Calculated properties

The etch step (*O)3SiF + HCl(g) → (*O)2SiClF + *OH (HCl breaking the Si-O back bond) on α-cristobalite SiO2(101) with 4.9 NH2 per nm² (1.63 nm² cell) was studied in HSE06-D3(BJ)//r2SCAN+rVV10 with a CCSD(T) cluster correction (remark: r2SCAN+rVV10 missed its lab check on barriers; a proton is already shared or passed in the adsorbed state; the surface is metastable, as it has a lower form), where its activation barrier (from the adsorbed state) equals 1.80 eV.
The reaction Cu(acac)2 → Cu(acac)* + acac* (dissociative adsorption) on bare W(110) surface (1.13 nm² surface cell) was studied in r2SCAN+rVV10 (remark: this method missed its lab check on barriers; a higher saddle may lie on the way; a lower path may exist; crowded by its periodic images; the saddle covers only a later part of the step), where its activation barrier (from the adsorbed state) equals 0.64 eV, its transition-state energy (relative to the separated reactants) equals -5.53 eV and its overall barrier (largest rise from any state to a later one) equals 0.64 eV.
The ligand transfer F* + AlCl(CH3)2 → Cl* + AlF(CH3)2, which hands Cl to a top Sc atom (originally bonded to 5 F; already with 1 Cl in place of as many F) on fivefold site of ScF3(100) (1.62 nm² surface cell) was studied in RPBE//r2SCAN+rVV10 (remark: r2SCAN+rVV10 missed its lab check on barriers; a higher saddle may lie on the way; a lower path may exist; other bonds change too; the saddle covers only part of the step; the saddle may be that of another motion), where its activation barrier (from the adsorbed state) equals 1.65 eV, its transition-state energy (relative to the separated reactants) equals 0.55 eV and its reverse barrier (from the adsorbed products) equals 0.03 eV.
Within HSE06-D3(BJ)//r2SCAN+rVV10 with a ωB97M-V cluster correction, the reaction SnH4(g) + H* → SnH3* + H2(g) (exchange with a surface group; the molecule's Sn atom gives one of its own H atoms to the leaving group, and takes the surface's) at a surface Si atom on H-Si(111) surface (1.15 nm² supercell) (remark: not checked against measurements) is found to have an activation barrier (from the adsorbed state) of 2.24 eV, a transition-state energy (relative to the separated reactants) of 2.02 eV, a reverse barrier (from the adsorbed products) of 2.54 eV and an overall barrier (largest rise from any state to a later one, desorption included) of 2.24 eV.
The reaction TiCl4 → TiCl3* + Cl* (dissociative adsorption) on bare Co(0001) surface (0.84 nm² surface cell) was studied in RPBE//r2SCAN+rVV10 (remark: r2SCAN+rVV10 missed its lab check on barriers), where its activation barrier (from the adsorbed state) equals 0.24 eV, its transition-state energy (relative to the separated reactants) equals -0.14 eV and its reverse barrier equals 0.30 eV.
The reaction OH* + NH3 → NH2* + H2O (surface group's replacement) on OH-terminated β-Ga2O3(010) with 5.8 terminal OH/nm² plus 5.8 bridging OH/nm² (1.37 nm² surface cell) was studied in r2SCAN+rVV10 (remark: not checked against measurements; the barrier may be largely the molecule's release from another site), where its activation barrier (from the adsorbed state) equals 1.12 eV, its transition-state energy (relative to the separated reactants) equals -0.08 eV, its reverse barrier (from the adsorbed products) equals 0.22 eV and its overall barrier (largest rise from any state to a later one, desorption included) equals 1.51 eV.
The reaction WF6 → WF5* + F* (dissociative adsorption) on adsorbate-free monoclinic HfO2(-111) (1.31 nm² surface cell) was studied in HSE06-D3(BJ)//r2SCAN+rVV10 (remark: r2SCAN+rVV10 missed its lab check on barriers), where its activation barrier (from the adsorbed state) equals 0.29 eV, its transition-state energy (relative to the separated reactants) equals -2.38 eV and its reverse barrier equals 0.37 eV.
Within ωB97M-V//r2SCAN+rVV10, the ligand transfer F* + SiI(CH3)3 → I* + SiF(CH3)3, which hands I to a top Zn atom (originally bonded to 4 F and 1 O) on fluorinated wurtzite ZnO(10-10), with 11.9 F per nm² (1.34 nm² cell) (remark: r2SCAN+rVV10 missed its lab check on barriers; a higher saddle may lie on the way; the surface is metastable, as it has a lower form) is found to have an activation barrier (from the adsorbed state) of 0.40 eV, a transition-state energy (relative to the separated reactants) of -0.37 eV and a reverse barrier (from the adsorbed products) of 1.53 eV.
Within HSE06-D3(BJ)//r2SCAN+rVV10, the etch step (*Ge)2GeF2 + HCl(g) → (*Ge)GeClF2 + *GeH (HCl breaking the Ge-Ge back bond; once the site has reacted with 1 F2) on Ge(111) capped by a monolayer of F, one on each topmost Ge (1.25 nm² surface cell) (remark: r2SCAN+rVV10 missed its lab check on barriers; an adsorbed atom starts beneath the surface; other bonds change too) is found to have an activation barrier (from the adsorbed state) of 1.30 eV, a transition-state energy (relative to the separated reactants) of 1.10 eV, a reverse barrier of 1.05 eV and an overall barrier (largest rise from any state to a later one) of 1.30 eV.
Within r2SCAN+rVV10, the reaction NMe2* → MeN=CH2* + H* (ligand's decomposition on a metal; following HNMe2 → NMe2* + H) on bare Ta(110) surface (1.23 nm² surface cell) (remark: the saddle may be that of another motion; the starting surface has a lower form) is found to have an activation barrier (from the start of the path) of 0.02 eV.
The reaction O-H* + AlMe3 → O-AlMe2* + CH4 (first ligand exchange) on AlN(10-10) slab whose top Al atoms each carry one OH and whose top N atoms each carry one H (0.93 nm² supercell) was studied in HSE06-D3(BJ)//r2SCAN+rVV10 (remark: r2SCAN+rVV10 missed its lab check on barriers), where its activation barrier (from the adsorbed state) equals 0.69 eV, its transition-state energy (relative to the separated reactants) equals -0.82 eV and its reverse barrier (from the adsorbed products) equals 2.23 eV.
The etch step HBr(g) → Br (on 1 Al) + H (on 1 O), with the surface's O-Al and O-Al parted (HBr splitting its H-Br bond, starting over Al and O) on amorphous Al2O3 with 7.2 × 10¹⁴ F atoms/cm² (1.11 nm² surface cell) was studied in r2SCAN+rVV10 (remark: not checked against measurements; a lower path may exist; a surface atom is also pulled from its site; one patch of a glass that a learned potential made; the surface is metastable, as it has a lower form), where its activation barrier (from the adsorbed state) equals 0.38 eV, its transition-state energy (relative to the separated reactants) equals -0.26 eV and its reverse barrier equals 0.88 eV.
The reaction Si-Si + H2S → Si-SH + H-Si of one molecule with one Si-Si bond in hydrogenated amorphous silicon, with 10% H (modelled as H12Si108) (at one 2.35 Å bond picked for a low transition state, with the attacked Si bonded to 4 Si, and the leaving Si to 4 Si at angles of 99°, 104° and 119° to the bond) was studied in r2SCAN+rVV10 (remark: barely checked against measurements; a learned potential made the glass; probably about 0.2 eV too low, to judge by coupled cluster on molecules; the highest of 2 saddles), where its activation barrier (from the molecule's lowest state beside the bond) equals 0.76 eV.
The etch step *GaCl + *N + HF(g) + H2O(g) → *GaCl-F + *N-H + H2O(g), where F is shared with Ga and Ga (HF splitting its H-F bond over GaCl and N, with H2O as the proton's relay) on GaN(0001) with Cl:Ga(top) = 3:4 (N site, starting N-Ga bonds (Å): 1.93, 1.94, 1.95, 1.98, cell 1.05 nm²) was studied in ωB97M-V//r2SCAN+rVV10 (remark: not checked against measurements; a higher saddle may lie on the way; other bonds change too; the polar slab has an unscreened field; the saddle covers only a later part of the step), where its activation barrier (from the adsorbed state) equals 1.97 eV, its transition-state energy (relative to the separated reactants) equals 0.69 eV and its overall barrier (largest rise from any state to a later one, desorption included) equals 1.97 eV.
The reaction BH3 → BH2* + H* (dissociative adsorption) on bare Al(111) surface (1.10 nm² surface cell) was studied in rev-vdW-DF2//r2SCAN+rVV10 (remark: r2SCAN+rVV10 missed its lab check on barriers), where its activation barrier (from the adsorbed state) equals 1.18 eV, its transition-state energy (relative to the separated reactants) equals -0.28 eV and its reverse barrier equals 0.38 eV.
Within rev-vdW-DF2//r2SCAN+rVV10, the etch step *NH2 + *NH → *N + NH3(g) (NH3 forming from NH2 and a neighbouring NH; once the site has reacted with 3 HCl) on unpassivated ZrN(100) surface (1.36 nm² surface cell) (remark: not checked against measurements; a higher saddle may lie on the way; its electronic state is in doubt; the initial surface may have a lower form; the saddle covers only a later part of the step) is found to have an activation barrier of 0.43 eV and an overall barrier (largest rise from any state to a later one, desorption included) of 1.29 eV.
The etch step (*N)(*O)2Si(NH2) + HF(g) + HF(g) → (*N)(*O)SiF(NH2) + *OH + HF(g) (HF breaking the Si-O back bond, with a second HF as the proton's relay) on a-Si2N2O (1.7 NH2 nm⁻², 3.4 OH nm⁻², 3.4 NH nm⁻²) (1.18 nm² slab cell, reaction at the Si with starting bonds of 1.63 and 1.64 Å to O and 1.71 and 1.72 Å to N, of which the 1.63 Å one is cleaved) was studied in r2SCAN+rVV10 (remark: this method missed its lab check on barriers; a higher saddle may lie on the way; its edge-sharing tetrahedra may be unusually reactive; one patch of a glass that a learned potential made; one site of one small amorphous model; the surface is metastable, as it has a lower form), where its activation barrier (from the adsorbed state) equals 1.18 eV, its transition-state energy (relative to the separated reactants) equals -0.64 eV and its reverse barrier (from the adsorbed products) equals 0.52 eV.
Within HSE06-D3(BJ)//r2SCAN+rVV10, the reaction H(g) + Cl* → HCl(g) (abstraction by a radical) at a surface Si atom on otherwise H-covered 4H-SiC(0001) (a neighbouring Si bears H, 0.98 nm² cell) (remark: r2SCAN+rVV10 missed its lab check on barriers) is found to have an activation barrier (from the adsorbed state) of 0.61 eV, a transition-state energy (relative to the separated reactants) of 0.60 eV and a reverse barrier (from the adsorbed products) of 0.37 eV.
The reaction Ga (adatom) + Si (top layer) → Ga (top layer) + Si (adatom) (an adatom's exchange into the top layer) on clean strained-Si (001) surface (2×1, +1.5% in-plane strain) (2.44 nm² surface cell) was studied in RPBE//r2SCAN+rVV10 (remark: not checked against measurements; a bare dimer is flat rather than buckled in some state; its electronic state is in doubt; on this stretched face a flat dimer may be lower), where its activation barrier (largest rise from a minimum to a saddle) equals 1.47 eV and its reverse barrier (largest rise from a minimum to a saddle) equals 0.92 eV.
The reaction O-H* + Sn(tBu)(NMe2)3 → O-Sn(tBu)(NMe2)2* + HNMe2 (first ligand exchange) on amorphous InGaZnO4 with 6.9 OH per nm² (1.16 nm² cell) was studied in rev-vdW-DF2//r2SCAN+rVV10 (remark: r2SCAN+rVV10 missed its lab check on barriers; a barrierless path may exist; one patch of a glass that a learned potential made), where its activation barrier (from the adsorbed state) equals 0.39 eV, its transition-state energy (relative to the separated reactants) equals -1.31 eV, its reverse barrier (from the adsorbed products) equals 0.78 eV and its overall barrier (largest rise from any state to a later one, desorption included) equals 0.57 eV.
Within r2SCAN+rVV10, the reaction SiH3(NiPr2) → SiH3* + NiPr2* (dissociative adsorption) on bare Cu(111) surface (0.88 nm² surface cell) (remark: this method missed its lab check on barriers) is found to have an activation barrier (from the adsorbed state) of 1.25 eV, a transition-state energy (relative to the separated reactants) of 0.04 eV, a reverse barrier of 0.74 eV and an overall barrier (largest rise from any state to a later one) of 1.25 eV.
Within HSE06-D3(BJ)//r2SCAN+rVV10, the etch step (*N)2(*NH)SiF + HCl(g) → (*N)(*NH)SiClF + *NH (HCl breaking the Si-N back bond (to *N)) on β-Si3N4(0001) with 6.0 NH2 and 6.0 NH per nm² (1.50 nm² cell) (remark: r2SCAN+rVV10 missed its lab check on barriers; a higher saddle may lie on the way; the saddle covers only a later part of the step) is found to have an activation barrier (from the adsorbed state) of 2.70 eV and a transition-state energy (relative to the separated reactants) of 1.57 eV.
Within rev-vdW-DF2//r2SCAN+rVV10, the reaction AlMe3 → AlMe2* + Me* (dissociative adsorption) on bare Pt(111) surface (1.07 nm² surface cell) (remark: r2SCAN+rVV10 missed its lab check on barriers; a higher saddle may lie on the way; its electronic state is in doubt; other bonds change too; the saddle covers only a later part of the step) is found to have an activation barrier (from the start of the path) of 0.04 eV and a transition-state energy (relative to the separated reactants) of -2.54 eV.
The reaction Al-N + H2 → Al-H + H-N of one molecule with one Al-N bond in non-crystalline Al3O3N (one representative site: d(Al–N) = 1.85 Å, attacked Al neighbors 2 O + 2 N, leaving N neighbors 4 Al, ∠Al–N–Al = 85°, 107°, 125° from this bond) was studied in rev-vdW-DF2 on r2SCAN+rVV10 geometries (remark: barely checked against measurements; a learned potential made the glass; other bonds change too; probably about 0.2 eV too low, to judge by coupled cluster on molecules; the search is unsure in glasses with a metal; includes the molecule's move from another atom, where it may react more easily; the attacked bond doesn't fully break), where its activation barrier (from the molecule's lowest state beside the bond) equals 1.09 eV.